Calculated properties

* a free-standing (011) film of 8 cation layers cut from polar orthorhombic (Pca21) Hf0.5Zr0.5O2, polar axis c, Hf and Zr in alternate planes, with 1 H2O taken up on each face per 37 Å² cell: PBEsol on r2SCAN+rVV10 geometries (remark: not checked against measurements; includes the effect of the field from its faces' net charge; it may have no barrier to the lower form; only metastable) excess energy per surface area (mean of both faces, relative to the crystal and free H2O at 0 K) 0.880 J/m², energy relative to the bulk monoclinic (P21/c) phase and free H2O at 0 K 312.5 meV per cation
* freestanding (001)-oriented HfO2 thin film 6 cation layers thick, cut from the ferroelectric orthorhombic Pca2_1 phase, polar axis along c, under +3% biaxial strain, clean surfaces labeled by the as-cut polarization: one-shot HSE06 on r2SCAN+rVV10 orbitals and geometries (remark: not checked against measurements; the film left that phase as it relaxed, and what it became depends on the search) excess energy per surface area (mean of both faces, relative to the equally strained crystal) 1.313 J/m², energy relative to the bulk monoclinic (P21/c) phase without strain 528.8 meV per cation
* freestanding (011)-oriented ZrO2 thin film 3 cation layers thick, cut from the ferroelectric orthorhombic Pca2_1 phase, polar along c, both faces bare and identified by their as-cleaved polarity: HSE06 on r2SCAN+rVV10 geometries (remark: not checked against measurements; the film left that phase as it relaxed, and what it became depends on the search) excess energy per surface area (mean of both faces, relative to the crystal) 1.299 J/m², energy relative to the bulk monoclinic (P21/c) phase 1084.9 meV per cation, vacuum level at the polarization's positive face minus that at its negative face -1.44 eV